Computed values

BeHg2MgS4 in No. 121 was studied in DFT (PBEsol), where its Debye temperature from elastic wave velocities equals 246.4 K.